crystal & space group & case & theory & remark & result \\
\hline
AgLa$_5$ & P4/mmm, No. 123 & +3% biaxial strain in the (110) plane & PET-OMat-S (machine-learned potential) & without LO-TO splitting & highest optical phonon frequency at Γ 95 cm-1 \\
Pt$_2$TiScCa & I$\bar{4}$m2, No. 119 & - & PET-OMAD-S (machine-learned potential) & - & VRH shear modulus G 25.72 GPa; polycrystalline Young's modulus (Hill) 71.18 GPa; elastic stiffness coefficient c$_{11}$ 125.2 GPa; elastic stiffness coefficient c$_{12}$ 87.09 GPa; elastic stiffness coefficient c$_{13}$ 87.79 GPa; elastic stiffness coefficient c$_{33}$ 144.1 GPa \\
Ba$_2$Cs$_2$AsSb & P4mm, No. 99 & at 0.5 GPa & r²SCAN & - & a-axis lattice constant 5.773 Å; c 8.615 Å; D$_{calc}$ 4.264 g/cm3; mean nearest-neighbor separation 3.432 Å; distance from cesium to the closest atom in its first coordination shell 3.640 Å; d$_{max}$ from Cs to its first coordination shell 3.646 Å \\
CuGeF$_6$ & P$\bar{1}$, No. 2 & -1.5% biaxial strain in the (001) plane, other dimensions held & r²SCAN & without LO-TO splitting & highest optical phonon frequency at Γ 661 cm-1 \\
MgSrS$_2$O$_8$ & P$\bar{3}$m1, No. 164 & - & HSE & - & E$_{form}$ -2.2 eV atom⁻¹ \\
PdCo$_2$Mn & P4mm, No. 99 & - & r²SCAN & doubtful: it relaxed to a cell whose proportions differ from the given one's by over 8%; without LO-TO splitting & highest optical phonon frequency at Γ 255 cm-1 \\
Al$_5$Pt$_4$Rh & P4/m, No. 83 & - & r²SCAN & - & average volume per atom 14 Å^3/atom \\
CdNaRbSe$_2$ & I$\bar{4}$m2, No. 119 & - & GGA-PBEsol & - & bulk modulus K 22 GPa \\
FeSnF6 & R-3 & - & PET-OMat-S (machine-learned potential) & - & lowest optical phonon frequency at Γ (imaginary shown as negative) 79.67 cm-1 \\
Al$_2$Ga$_3$InSb$_6$ & Cm, No. 8 & - & PET-OMAD-S (machine-learned potential) & - & E$_{form}$ -0.1 eV atom⁻¹ \\
In$_2$CdSiO$_6$ & R3, No. 146 & - & MACE-MPA-0 (machine-learned potential) & without LO-TO splitting & highest optical phonon frequency at Γ 668 cm-1 \\
AlW & P4/nmm, No. 129 & - & PET-OMAD-S (machine-learned potential) & - & E$_{form}$ -0.1 eV atom⁻¹ \\
Zn$_4$S$_3$Se & P3m1, No. 156 & - & TASK & - & calculated bandgap energy 3.3 eV \\
Hg3Zn3S4Se2 & P3m1 & - & Stillinger-Weber (force field) & without LO-TO splitting & highest optical phonon frequency at Γ 446 cm-1 \\
Pb$_5$S$_4$Te & I$\bar{4}$m2, No. 119 & - & SevenNet-0 (machine-learned potential) & - & E$_{form}$ -0.4 eV atom⁻¹ \\
Mg$_3$SnSeTe$_3$ & Pmm2, No. 25 & - & SevenNet-l3i5 (machine-learned potential) & - & lowest optical phonon frequency at Γ (imaginary shown as negative) 31.61 cm-1 \\